Relaxed structures from a DFT study of S substituting for Si at the coincidence interface of C54 TiSi2(001) with N-terminated TiN(111)

They can include metastable forms and reference structures, such as a clean host or a free molecule. Learned potentials proposed many of the starting structures, and made any amorphous part.

A periodic cell (N76SSi79Ti97), relaxed in r2SCAN with the first 59 atoms held:
253
Lattice="11.873 4.1324 0 2.3153 12.3972 0 0.3063 0.0938 21.0042" pbc="T T T"
Ti 1.578 0.713 17.341
Ti 7.681 5.336 17.333
Ti 9.275 7.725 17.336
Ti 6.421 7.929 17.324
Ti 3.5 8.15 17.324
Ti 5.175 10.5 17.3
Ti 6.746 12.921 17.267
Ti 6.043 2.951 17.36
Ti 3.167 3.127 17.389
Ti 10.599 5.1 17.385
Ti 4.798 5.538 17.368
Ti 1.856 5.755 17.435
Ti 12.162 7.48 17.368
Ti 10.864 10.109 17.398
Ti 7.993 10.312 17.367
Ti 2.295 10.737 17.427
Ti 12.488 12.507 17.434
Ti 9.603 12.75 17.401
Ti 11.27 15.127 17.386
N 4.554 2.164 18.408
N 10.671 6.753 18.432
N 7.794 7.007 18.414
N 2.052 7.411 18.446
N 1.678 2.338 18.463
N 6.182 4.607 18.523
N 6.521 9.55 18.486
N 5.36 12.186 18.52
N 9.073 4.479 18.644
N 9.327 9.389 18.632
N 3.772 9.729 18.599
N 10.901 11.841 18.568
N 8.017 12.063 18.587
N 9.78 14.42 18.577
N 14.333 16.489 18.624
N 12.162 9.112 18.674
N 12.675 14.261 18.685
N 3.288 4.793 19.037
N 4.884 7.175 19.005
Ti 4.228 11.303 19.947
Si 6.691 12.444 19.869
Si 4.202 8.616 19.964
Ti 9.151 11.1 19.983
Si 9.044 5.598 20.117
Ti 6.818 7.095 20.14
Ti 11.35 15.359 20.13
Si 1.913 1.937 20.195
Ti 4.386 2.995 20.168
Si 6.701 4.378 20.225
Si 4.327 5.831 20.167
Ti 11.506 7.205 20.189
Si 9.211 8.439 20.199
Si 6.61 9.917 20.213
Si 9.079 14.273 20.209
Si 11.72 4.642 20.271
Ti 1.909 7.104 20.342
Si 11.635 9.757 20.302
Si 11.436 12.152 20.262
Si 13.279 13.705 20.264
Si 2.072 4.324 20.4
Ti 2.773 9.032 1.175
Ti 7.57 9.029 1.248
Si 7.544 11.784 1.222
Ti 5.225 13.222 1.168
Ti 5.212 4.947 1.288
Ti 9.963 4.921 1.288
Si 2.903 6.278 1.344
Si 5.179 7.674 1.268
Si 9.96 10.392 1.348
Si 5.194 10.55 1.255
Si 2.753 11.768 1.252
Ti 9.925 13.164 1.271
Si 12.323 14.659 1.324
Si 0.543 2.241 1.417
Si 5.261 2.199 1.392
Si 2.868 3.546 1.394
Si 7.532 3.511 1.362
Si 7.671 6.326 1.364
Si 9.928 7.617 1.394
Ti 12.378 9.052 1.46
Si 12.262 11.713 1.494
Ti 5.207 9.076 3.341
Si 2.792 10.456 3.343
Ti 0.473 0.767 3.44
Si 2.882 2.161 3.445
Si 5.264 6.341 3.417
Si 2.781 7.679 3.383
Si 7.629 10.445 3.363
Si 5.131 11.831 3.352
Ti 12.271 13.22 3.449
Si 5.172 3.509 3.478
Si 9.885 3.529 3.482
Ti 2.832 4.924 3.493
Ti 7.58 4.91 3.501
Si 9.989 6.309 3.508
Si 7.579 7.634 3.462
Ti 9.968 9.027 3.511
Si 9.941 11.747 3.491
Ti 7.541 13.164 3.466
Si 9.938 14.579 3.485
Si 12.276 7.633 3.554
Si 12.361 10.456 3.575
Si 3.991 9.877 5.357
Ti 3.948 6.911 5.515
Si 6.38 8.394 5.497
Si 1.749 8.529 5.45
Ti 6.4 11.149 5.458
Si 4.057 12.51 5.534
Si 3.933 1.437 5.631
Ti 1.6 2.76 5.638
Si 3.987 4.135 5.622
Si 8.785 4.215 5.642
Si 1.556 5.406 5.618
Si 11.114 5.411 5.573
Si 6.279 5.524 5.598
Si 8.725 9.741 5.592
Si 8.795 12.49 5.605
Si 11.088 13.826 5.648
Ti 13.484 15.21 5.607
Ti 6.365 2.824 5.692
Ti 8.762 6.961 5.709
Si 11.155 8.455 5.684
Ti 11.182 11.06 5.748
Si 4.037 8.557 7.308
Si 1.794 7.152 7.399
Si 11.1 6.819 7.501
Ti 6.214 7.012 7.65
Si 6.244 9.763 7.572
Ti 4.028 11.14 7.641
Si 3.727 5.481 7.697
Si 8.303 8.499 7.745
Si 4.658 2.873 7.786
Si 11.248 4.079 7.759
Si 8.772 5.488 7.846
Ti 8.698 11.053 7.762
Si 6.419 12.187 7.804
Si 11.041 12.575 7.782
Si 8.827 13.73 7.823
Ti 11.125 15.219 7.818
Si 2.344 1.485 7.91
Si 1.641 3.951 7.878
Si 6.601 4.41 7.867
Si 13.549 13.91 7.897
Si 11.475 10.246 8.323
S 4.569 7.821 9.241
Si 9.661 9.279 9.508
Si 7.924 6.899 9.556
Si 3.527 9.791 9.594
Ti 1.876 5.807 9.837
Ti 10.477 5.12 9.949
Si 3.937 12.359 9.919
Ti 12.536 12.531 9.934
Ti 6.097 2.939 10.021
Ti 3.171 3.109 9.952
Ti 4.926 5.616 10.008
Ti 12.081 7.609 9.971
Si 7.446 10.785 9.96
Ti 9.672 12.652 10.006
Si 11.339 15.136 10.275
N 12.039 4.219 11.005
N 3.326 4.854 11.044
N 4.575 2.242 11.115
N 1.666 2.499 11.133
N 10.694 6.745 11.126
N 1.999 7.424 11.113
N 12.325 9.162 11.148
N 6.619 9.716 11.092
N 8.135 11.965 11.135
N 9.122 4.288 11.198
N 6.214 4.591 11.17
N 9.418 9.394 11.223
N 11.028 11.831 11.179
N 5.161 12.244 11.18
N 12.56 14.194 11.203
N 9.84 14.402 11.152
N 7.845 6.99 11.252
N 3.627 9.813 11.292
N 4.959 7.129 11.396
Ti 3.079 1.531 12.304
Ti 12.138 5.865 12.35
Ti 9.262 6.035 12.344
Ti 3.351 6.512 12.332
Ti 10.819 8.414 12.345
Ti 7.916 8.679 12.329
Ti 5.08 8.853 12.289
Ti 2.116 9.046 12.35
Ti 12.335 10.817 12.321
Ti 8.201 13.684 12.336
Ti 7.544 3.69 12.415
Ti 4.663 3.921 12.407
Ti 1.86 4.138 12.373
Ti 6.33 6.223 12.39
Ti 9.562 11.053 12.391
Ti 6.588 11.348 12.357
Ti 3.736 11.498 12.426
Ti 12.842 15.809 12.45
Ti 11.103 13.439 12.488
N 1.575 0.773 13.634
N 6.062 2.943 13.627
N 3.174 3.164 13.637
N 10.604 5.106 13.616
N 1.902 5.773 13.646
N 12.196 7.518 13.619
N 9.308 7.713 13.609
N 6.425 7.938 13.602
N 3.524 8.146 13.608
N 8.022 10.333 13.6
N 5.147 10.535 13.595
N 12.51 12.487 13.648
N 9.616 12.724 13.644
N 6.745 12.969 13.616
N 7.716 5.316 13.65
N 4.79 5.54 13.658
N 10.904 10.098 13.65
N 2.274 10.724 13.657
N 11.286 15.118 13.672
Ti 4.563 2.232 14.843
Ti 5.252 12.21 14.84
Ti 1.676 2.437 14.876
Ti 11.933 4.157 14.913
Ti 9.089 4.372 14.89
Ti 6.186 4.591 14.932
Ti 3.3 4.825 14.912
Ti 10.675 6.76 14.872
Ti 7.788 6.982 14.853
Ti 4.918 7.197 14.85
Ti 2.024 7.403 14.926
Ti 12.285 9.167 14.89
Ti 9.409 9.389 14.872
Ti 6.523 9.604 14.853
Ti 3.645 9.822 14.856
Ti 11.023 11.775 14.939
Ti 8.155 11.985 14.85
Ti 12.664 14.166 14.912
Ti 9.774 14.392 14.889
N 3.06 1.497 16.084
N 7.58 3.649 16.128
N 4.666 3.885 16.133
N 1.795 4.099 16.14
N 12.072 5.819 16.117
N 9.192 6.044 16.124
N 6.277 6.255 16.115
N 10.786 8.453 16.114
N 7.893 8.654 16.081
N 5.026 8.85 16.074
N 9.502 11.06 16.148
N 6.644 11.258 16.053
N 3.774 11.463 16.121
N 8.262 13.678 16.087
N 3.402 6.471 16.15
N 2.14 9.077 16.151
N 12.393 10.827 16.174
N 11.134 13.452 16.158
N 12.78 15.818 16.16

A periodic cell (N76SSi79Ti97), relaxed in r2SCAN with the first 59 atoms held:
253
Lattice="11.873 4.1324 0 2.3153 12.3972 0 0.3063 0.0938 21.0042" pbc="T T T"
Ti 1.578 0.713 17.341
Ti 7.681 5.336 17.333
Ti 9.275 7.725 17.336
Ti 6.421 7.929 17.324
Ti 3.5 8.15 17.324
Ti 5.175 10.5 17.3
Ti 6.746 12.921 17.267
Ti 6.043 2.951 17.36
Ti 3.167 3.127 17.389
Ti 10.599 5.1 17.385
Ti 4.798 5.538 17.368
Ti 1.856 5.755 17.435
Ti 12.162 7.48 17.368
Ti 10.864 10.109 17.398
Ti 7.993 10.312 17.367
Ti 2.295 10.737 17.427
Ti 12.488 12.507 17.434
Ti 9.603 12.75 17.401
Ti 11.27 15.127 17.386
N 4.554 2.164 18.408
N 10.671 6.753 18.432
N 7.794 7.007 18.414
N 2.052 7.411 18.446
N 1.678 2.338 18.463
N 6.182 4.607 18.523
N 6.521 9.55 18.486
N 5.36 12.186 18.52
N 9.073 4.479 18.644
N 9.327 9.389 18.632
N 3.772 9.729 18.599
N 10.901 11.841 18.568
N 8.017 12.063 18.587
N 9.78 14.42 18.577
N 14.333 16.489 18.624
N 12.162 9.112 18.674
N 12.675 14.261 18.685
N 3.288 4.793 19.037
N 4.884 7.175 19.005
Ti 4.228 11.303 19.947
Si 6.691 12.444 19.869
Si 4.202 8.616 19.964
Ti 9.151 11.1 19.983
Si 9.044 5.598 20.117
Ti 6.818 7.095 20.14
Ti 11.35 15.359 20.13
Si 1.913 1.937 20.195
Ti 4.386 2.995 20.168
Si 6.701 4.378 20.225
Si 4.327 5.831 20.167
Ti 11.506 7.205 20.189
Si 9.211 8.439 20.199
Si 6.61 9.917 20.213
Si 9.079 14.273 20.209
Si 11.72 4.642 20.271
Ti 1.909 7.104 20.342
Si 11.635 9.757 20.302
Si 11.436 12.152 20.262
Si 13.279 13.705 20.264
Si 2.072 4.324 20.4
Ti 2.793 9.043 1.198
Ti 7.592 9.046 1.246
Si 7.563 11.794 1.206
Ti 5.245 13.232 1.178
Ti 9.983 4.927 1.29
Ti 5.232 4.964 1.298
Si 5.193 7.711 1.278
Si 5.208 10.553 1.265
Si 2.756 11.755 1.276
Ti 9.938 13.18 1.277
Si 12.347 14.643 1.349
Si 0.56 2.247 1.42
Si 5.281 2.231 1.392
Si 7.556 3.519 1.369
Si 2.887 3.569 1.4
Si 2.927 6.306 1.366
Si 7.692 6.346 1.363
Si 9.951 7.641 1.39
Si 9.986 10.413 1.352
Ti 12.399 9.067 1.47
Si 12.28 11.74 1.526
Si 7.672 10.471 3.349
Si 2.928 2.181 3.447
Si 5.271 6.373 3.404
Si 2.819 7.678 3.449
Ti 5.242 9.093 3.39
Si 2.893 10.444 3.418
Si 5.162 11.829 3.364
Ti 7.6 13.169 3.433
Ti 0.52 0.774 3.454
Si 5.22 3.525 3.52
Si 9.949 3.531 3.487
Ti 2.897 4.93 3.526
Ti 7.644 4.924 3.494
Si 10.061 6.331 3.479
Si 7.632 7.667 3.459
Ti 10.047 9.041 3.518
Si 9.992 11.767 3.493
Ti 12.348 13.214 3.537
Si 9.981 14.6 3.514
Si 12.378 7.631 3.561
Si 12.449 10.466 3.607
Si 6.37 5.707 5.481
Si 6.473 8.428 5.529
Si 4.016 9.737 5.532
Si 8.774 9.79 5.52
Ti 6.432 11.142 5.463
Si 4.086 12.506 5.547
Si 6.292 13.713 5.514
Si 8.881 4.235 5.636
Si 4.19 4.393 5.638
Si 11.131 5.428 5.555
Ti 4.111 7.055 5.603
Si 1.819 8.442 5.637
Si 8.826 12.543 5.6
Ti 13.533 15.217 5.621
Ti 1.72 2.814 5.689
Si 1.777 5.573 5.715
Ti 8.839 6.961 5.663
Si 11.291 8.436 5.665
Si 11.108 13.852 5.696
Ti 6.42 2.91 5.767
Ti 11.211 11.063 5.781
Si 4.172 2.724 7.488
Si 11.037 6.8 7.519
Si 8.37 8.537 7.563
Si 6.324 9.822 7.563
Ti 4.024 11.165 7.646
Si 11.258 4.143 7.735
Ti 6.37 6.973 7.706
Ti 8.738 11.04 7.721
Si 13.044 11.399 7.723
Si 8.739 5.546 7.832
Si 3.484 6.141 7.844
Si 6.392 12.25 7.804
Si 10.942 12.572 7.834
Si 8.679 13.705 7.818
Ti 11.053 15.266 7.83
Si 1.878 4.056 7.88
Si 4.316 8.559 7.85
Si 13.417 14.017 7.913
Si 2.035 1.393 8.032
S 6.608 4.423 7.992
Si 11.346 9.596 8.032
Si 9.544 9.296 9.513
Si 8.129 7.075 9.55
Si 3.283 9.746 9.568
Si 5.755 8.181 9.838
Si 7.388 10.845 9.83
Ti 10.463 5.141 9.926
Ti 1.85 5.811 9.857
Ti 12.093 7.599 9.911
Si 3.89 12.272 9.941
Ti 6.061 2.953 9.957
Ti 3.138 3.078 9.959
Ti 4.915 5.554 9.966
Ti 12.49 12.614 9.989
Ti 9.618 12.68 10.002
Si 11.302 15.169 10.276
N 6.531 9.546 10.772
N 12.011 4.212 11.008
N 3.311 4.857 11.01
N 4.567 2.223 11.078
N 1.656 2.499 11.144
N 6.196 4.594 11.144
N 10.696 6.759 11.113
N 4.979 7.235 11.118
N 1.963 7.447 11.105
N 12.3 9.168 11.138
N 8.07 11.911 11.098
N 9.8 14.424 11.138
N 9.103 4.309 11.199
N 7.837 6.99 11.242
N 9.408 9.382 11.233
N 10.994 11.831 11.159
N 5.133 12.206 11.175
N 12.526 14.23 11.211
N 3.583 9.795 11.269
Ti 3.063 1.514 12.291
Ti 12.129 5.864 12.339
Ti 9.246 6.04 12.338
Ti 3.342 6.523 12.269
Ti 10.824 8.415 12.326
Ti 12.318 10.826 12.313
Ti 6.551 11.325 12.333
Ti 8.179 13.668 12.308
Ti 7.51 3.696 12.394
Ti 4.647 3.924 12.38
Ti 1.856 4.15 12.358
Ti 6.328 6.224 12.375
Ti 7.919 8.657 12.366
Ti 4.975 8.872 12.399
Ti 2.088 9.058 12.37
Ti 9.534 11.051 12.37
Ti 3.705 11.479 12.433
Ti 11.072 13.442 12.487
Ti 12.818 15.817 12.454
N 1.561 0.772 13.628
N 6.039 2.938 13.605
N 3.166 3.161 13.62
N 10.593 5.114 13.614
N 7.7 5.321 13.628
N 4.774 5.56 13.604
N 1.898 5.788 13.618
N 12.19 7.522 13.61
N 9.293 7.716 13.604
N 6.401 7.929 13.589
N 3.501 8.141 13.606
N 10.886 10.101 13.638
N 7.993 10.324 13.578
N 5.124 10.534 13.602
N 12.484 12.489 13.648
N 9.59 12.72 13.636
N 6.724 12.944 13.588
N 2.248 10.728 13.667
N 11.261 15.123 13.668
Ti 4.55 2.229 14.84
Ti 7.762 6.984 14.841
Ti 4.91 7.193 14.836
Ti 6.506 9.589 14.85
Ti 8.133 11.966 14.825
Ti 5.233 12.194 14.828
Ti 1.668 2.442 14.872
Ti 11.92 4.162 14.914
Ti 9.068 4.382 14.878
Ti 6.168 4.594 14.911
Ti 3.299 4.831 14.891
Ti 10.665 6.767 14.87
Ti 2.02 7.406 14.915
Ti 12.279 9.17 14.884
Ti 9.391 9.391 14.859
Ti 3.627 9.826 14.864
Ti 11.008 11.777 14.934
Ti 12.644 14.165 14.914
Ti 9.755 14.392 14.883
N 6.636 11.253 16.049
N 3.056 1.491 16.076
N 7.568 3.651 16.121
N 4.661 3.881 16.123
N 1.794 4.103 16.133
N 12.065 5.825 16.113
N 9.181 6.049 16.117
N 6.267 6.253 16.112
N 3.397 6.47 16.145
N 10.782 8.459 16.11
N 7.886 8.654 16.079
N 5.016 8.845 16.073
N 9.493 11.058 16.145
N 3.765 11.463 16.125
N 8.252 13.671 16.078
N 2.13 9.078 16.153
N 12.39 10.831 16.166
N 11.123 13.453 16.157
N 12.767 15.824 16.155

A periodic cell (N76SSi79Ti97), relaxed in r2SCAN with the first 59 atoms held:
253
Lattice="11.873 4.1324 0 2.3153 12.3972 0 0.3063 0.0938 21.0042" pbc="T T T"
Ti 1.578 0.713 17.341
Ti 7.681 5.336 17.333
Ti 9.275 7.725 17.336
Ti 6.421 7.929 17.324
Ti 3.5 8.15 17.324
Ti 5.175 10.5 17.3
Ti 6.746 12.921 17.267
Ti 6.043 2.951 17.36
Ti 3.167 3.127 17.389
Ti 10.599 5.1 17.385
Ti 4.798 5.538 17.368
Ti 1.856 5.755 17.435
Ti 12.162 7.48 17.368
Ti 10.864 10.109 17.398
Ti 7.993 10.312 17.367
Ti 2.295 10.737 17.427
Ti 12.488 12.507 17.434
Ti 9.603 12.75 17.401
Ti 11.27 15.127 17.386
N 4.554 2.164 18.408
N 10.671 6.753 18.432
N 7.794 7.007 18.414
N 2.052 7.411 18.446
N 1.678 2.338 18.463
N 6.182 4.607 18.523
N 6.521 9.55 18.486
N 5.36 12.186 18.52
N 9.073 4.479 18.644
N 9.327 9.389 18.632
N 3.772 9.729 18.599
N 10.901 11.841 18.568
N 8.017 12.063 18.587
N 9.78 14.42 18.577
N 14.333 16.489 18.624
N 12.162 9.112 18.674
N 12.675 14.261 18.685
N 3.288 4.793 19.037
N 4.884 7.175 19.005
Ti 4.228 11.303 19.947
Si 6.691 12.444 19.869
Si 4.202 8.616 19.964
Ti 9.151 11.1 19.983
Si 9.044 5.598 20.117
Ti 6.818 7.095 20.14
Ti 11.35 15.359 20.13
Si 1.913 1.937 20.195
Ti 4.386 2.995 20.168
Si 6.701 4.378 20.225
Si 4.327 5.831 20.167
Ti 11.506 7.205 20.189
Si 9.211 8.439 20.199
Si 6.61 9.917 20.213
Si 9.079 14.273 20.209
Si 11.72 4.642 20.271
Ti 1.909 7.104 20.342
Si 11.635 9.757 20.302
Si 11.436 12.152 20.262
Si 13.279 13.705 20.264
Si 2.072 4.324 20.4
Ti 2.793 9.06 1.201
Si 7.556 11.816 1.235
Ti 5.241 13.245 1.174
Ti 9.976 4.94 1.286
Ti 5.229 4.986 1.302
Si 5.196 7.706 1.305
Ti 7.589 9.064 1.256
Si 9.978 10.434 1.341
Si 5.215 10.573 1.27
Si 2.758 11.771 1.277
Ti 9.939 13.194 1.272
Si 12.346 14.673 1.333
Si 5.274 2.233 1.403
Si 0.553 2.259 1.408
Si 7.548 3.539 1.368
Si 2.892 3.593 1.394
Si 2.929 6.328 1.36
Si 7.681 6.346 1.36
Si 9.941 7.644 1.383
Ti 12.396 9.089 1.452
Si 12.282 11.762 1.5
Si 2.887 2.205 3.428
Si 2.817 7.694 3.448
Si 7.608 7.657 3.442
Ti 5.228 9.111 3.396
Si 2.897 10.474 3.419
Si 7.642 10.482 3.386
Si 5.161 11.852 3.37
Ti 0.507 0.798 3.454
Si 5.179 3.558 3.49
Si 9.921 3.557 3.485
Ti 7.594 4.941 3.51
Ti 2.842 4.975 3.505
Si 10.014 6.336 3.484
Si 5.263 6.385 3.476
Si 12.289 7.678 3.52
Ti 9.984 9.064 3.485
Si 9.96 11.787 3.486
Ti 7.557 13.202 3.492
Ti 12.323 13.25 3.482
Si 9.963 14.611 3.488
Si 12.393 10.505 3.568
Si 6.464 8.373 5.484
Si 1.825 8.604 5.52
Ti 6.435 11.226 5.512
Si 4.087 12.561 5.542
Si 3.935 1.615 5.596
Ti 1.619 2.877 5.583
Si 8.823 4.245 5.633
Si 4.026 4.262 5.647
Si 1.562 5.5 5.635
Si 11.129 5.479 5.56
Si 6.321 5.565 5.631
Si 11.199 8.503 5.637
Si 4.049 9.804 5.552
Si 8.789 9.789 5.575
Si 8.85 12.54 5.622
Si 11.122 13.876 5.645
Ti 13.536 15.278 5.61
Ti 6.382 2.873 5.698
Ti 8.821 6.989 5.675
Ti 4.023 7.057 5.682
Ti 11.191 11.114 5.732
Si 1.825 7.233 7.448
Si 11.1 6.876 7.493
Si 6.363 9.661 7.5
Si 11.294 4.171 7.746
Ti 6.354 7.019 7.717
Si 8.45 8.514 7.659
Ti 4.078 11.246 7.685
Si 2.377 1.683 7.774
Si 4.668 2.905 7.779
Si 8.771 5.506 7.825
Si 3.747 5.605 7.787
Ti 8.757 11.042 7.76
Si 11.071 12.634 7.769
Si 8.882 13.783 7.828
Ti 11.144 15.259 7.828
Si 1.646 4.023 7.858
Si 6.628 4.409 7.893
Si 4.277 8.57 7.869
S 6.433 11.86 7.925
Si 13.479 14.024 7.865
Si 11.507 10.355 8.315
Si 9.913 8.965 9.441
Si 8.066 6.925 9.558
Si 3.272 9.762 9.579
Ti 1.88 5.799 9.826
Ti 3.176 3.089 9.94
Ti 12.098 7.575 9.946
Si 5.769 8.193 9.868
Ti 12.573 12.545 9.908
Ti 6.096 2.904 10.012
Ti 10.475 5.099 9.954
Ti 4.982 5.541 9.994
Si 3.881 12.289 9.959
Ti 9.695 12.671 9.998
Si 7.98 10.443 10.166
Si 11.336 15.134 10.284
N 6.565 9.511 10.833
N 12.013 4.191 11.039
N 3.342 4.836 11.018
N 4.572 2.213 11.113
N 1.677 2.464 11.124
N 10.693 6.723 11.128
N 4.996 7.231 11.131
N 2.01 7.422 11.093
N 12.322 9.152 11.13
N 9.283 9.441 11.053
N 8.141 11.907 11.149
N 9.117 4.279 11.21
N 6.222 4.564 11.166
N 11.036 11.828 11.181
N 5.136 12.21 11.179
N 12.553 14.194 11.213
N 9.841 14.391 11.161
N 7.846 6.959 11.255
N 3.611 9.793 11.277
Ti 3.076 1.505 12.296
Ti 1.867 4.134 12.346
Ti 12.134 5.863 12.345
Ti 9.256 6.02 12.346
Ti 3.357 6.506 12.262
Ti 10.815 8.412 12.325
Ti 12.345 10.805 12.302
Ti 6.553 11.331 12.302
Ti 8.204 13.639 12.32
Ti 7.53 3.676 12.414
Ti 4.665 3.91 12.396
Ti 6.335 6.203 12.4
Ti 7.904 8.614 12.4
Ti 4.993 8.866 12.405
Ti 2.101 9.04 12.352
Ti 9.581 11.049 12.399
Ti 3.714 11.47 12.443
Ti 11.105 13.421 12.489
Ti 12.834 15.802 12.464
N 1.568 0.767 13.632
N 6.054 2.921 13.618
N 3.17 3.153 13.622
N 10.604 5.101 13.62
N 7.711 5.305 13.642
N 4.782 5.547 13.615
N 1.912 5.774 13.613
N 12.188 7.523 13.593
N 9.304 7.706 13.604
N 6.406 7.916 13.607
N 3.513 8.128 13.604
N 10.905 10.085 13.638
N 8.007 10.312 13.571
N 5.141 10.529 13.6
N 12.507 12.475 13.65
N 9.612 12.708 13.643
N 6.733 12.932 13.589
N 2.26 10.711 13.67
N 11.277 15.107 13.678
Ti 4.555 2.218 14.837
Ti 7.779 6.976 14.842
Ti 4.921 7.186 14.842
Ti 8.14 11.953 14.825
Ti 5.241 12.187 14.83
Ti 1.671 2.436 14.874
Ti 11.929 4.154 14.919
Ti 9.078 4.37 14.887
Ti 6.178 4.584 14.924
Ti 3.305 4.822 14.893
Ti 10.667 6.761 14.864
Ti 2.032 7.398 14.916
Ti 12.281 9.167 14.872
Ti 9.4 9.385 14.863
Ti 6.519 9.587 14.851
Ti 3.636 9.819 14.867
Ti 11.02 11.763 14.932
Ti 12.659 14.156 14.92
Ti 9.766 14.38 14.892
N 3.055 1.49 16.074
N 7.574 3.644 16.126
N 4.664 3.875 16.126
N 1.795 4.101 16.131
N 12.066 5.822 16.114
N 9.186 6.043 16.122
N 6.275 6.249 16.114
N 3.404 6.466 16.146
N 10.788 8.454 16.11
N 7.892 8.65 16.079
N 5.023 8.842 16.075
N 9.498 11.055 16.145
N 6.641 11.25 16.051
N 3.77 11.46 16.128
N 8.255 13.666 16.079
N 2.136 9.072 16.154
N 12.397 10.825 16.168
N 11.131 13.446 16.157
N 12.773 15.818 16.158
